Simulation summary

Crystal, Symmetry, System, Method, E_form [eV]
Pt3NiCu4, Amm2, "neutral platinum antisite on the copper site (next to 7 Cu and 5 Pt), 32-atom supercell, elemental reference states", r2SCAN, 0.23